| compound | space group | system | theory | remark | result |
|---|---|---|---|---|---|
| HF-mediated Si–N bond scission in the SiCN model cluster Si(CH₂SiH₃)(OH)₂-NHSiH₃ in water | - | microsolvated by 3 extra waters, 1 mol/L etchant, associative route | PBE0-D3(BJ)/SMD//B3LYP-D4 | this method missed its lab check; the change with temperature is unreliable; ωB97M-V's Si-N barriers are far below those from measured etch rates | log10 of the per-bond transition state theory rate in s⁻¹ at 80 °C in 1 M etchant 3.1 |
| zinc-blende indium phosphide | #216 | Va_P-Va_In, charge -1, spin 1/2, about C3v symmetry, nucleus: In with 3 P at 2.53 to 2.54 Å, with the most spin, mean of 3 alike | r2SCAN on HSE06 geometries | this charge is never the stable one; the isotropic part lacks core polarization; in a test radical the isotropic part was over 25% off the all-electron value | isotropic hyperfine coupling constant a_iso for ¹¹⁵In 300 MHz; anisotropic ¹¹⁵In hyperfine interaction constant b (A∥ = a + 2b) 54.0 MHz |